First-principles data

When Na2OsCl3Br3 (space group Fmm2) is calculated with DFT-PBEsol, the volume per atom is 27 A^3/atom.